Simulation summary

formula, space group, theory, result
Ac-Ag-In compound Ac₂AgIn₃, "Cm, monoclinic", r2SCAN, worst-axis ρ0λ 40.6 ×10⁻¹⁶ Ω m²
Ni-Pd-Zn-Al compound NiPdZnAl, "P4mm, tetragonal", r2SCAN, "free-carrier plasma energy without interband screening 6.56 eV; minimum principal-axis bare plasma energy ħω_p,min 6.38 eV; energy of the lowest-lying plasmon 16.70 eV; plasmonic quality factor −ε1/ε2 at 633 nm 0.61; opaque-surface solar absorptance α_sol 33 %; luminous transmittance T_lum for a 10 nm thin film 44 %"
Hf-Cu-Al compound HfCu₂Al₅, "I4/mmm, tetragonal", r2SCAN, mean Bader basin volume V_Bader of Hf 17.2 Å^3; mean Bader basin volume V_Bader of Cu 18.6 Å^3; mean Bader basin volume V_Bader of Al 12.9 Å^3
Pd-Ag-Zn-Ga compound PdAgZnGa, "F-43m, cubic", r2SCAN, Pd 4d orbital occupancy per atom 9.4; band center ε_4d − EF of occupied Pd states -3.43 eV; Ag 4d orbital occupancy per atom 9.8; band center ε_4d − EF of occupied Ag states -5.74 eV; Zn 3d orbital occupancy per atom 10; band center ε_3d − EF of occupied Zn states -7.87 eV
Mn-Ru-Al compound MnRu₃Al₄, "I4/mmm, tetragonal", r2SCAN, average volume per atom 13.4 Å³ per atom
RbCu₂UBr₈ (rubidium copper uranium bromide), "P-1, triclinic", r2SCAN+U, enthalpy of formation -1.14 eV atom⁻¹
Mn-Pt-Zn compound Mn₂Pt₈Zn, "C2/m, monoclinic", r2SCAN, net magnetization 0.00 Bohr magnetons per atom
LaH₂I₃, "C2/m, monoclinic", r2SCAN+rVV10, distance to the convex hull 93 meV per atom; energy of cohesion 3.30 eV atom⁻¹; ρ 3.94 g/cm³; DFT+SOC formation energy -1.080 eV atom⁻¹
Ba7AgAu4, Cm, r2SCAN, Ba-5d N(EF) per eV per Ba atom 0.74; Ag-4d N(EF) per eV per Ag atom 0.018; Au-5d N(EF) per eV per Au atom 0.022
Rh-Cu-Ga compound Rh₄CuGa₃, "Pmmm, orthorhombic", r2SCAN, zz component of the Cu electric-field-gradient tensor in its principal axis system -1.35 ×10²¹ V/m²; asymmetry parameter of the electric field gradient at Cu 0.43; magnitude of CQ(Cu) 7.21 MHz; highest NQR transition frequency for Cu 3.71 MHz
SrPtAuSb2, P21/m, r2SCAN, mean atoms-in-molecules (AIM) charge on Sr 1.47 e; mean atoms-in-molecules (AIM) charge on Pt -1.18 e; mean atoms-in-molecules (AIM) charge on Au -0.65 e; mean atoms-in-molecules (AIM) charge on Sb 0.18 e
Ti₄ZnPN₂, "P-6m2, hexagonal", r2SCAN, intensity reflection coefficient at 450 nm 54 %; intensity reflection coefficient at 550 nm 50 %; intensity reflection coefficient at 633 nm 50 %; intensity reflection coefficient at 650 nm 51 %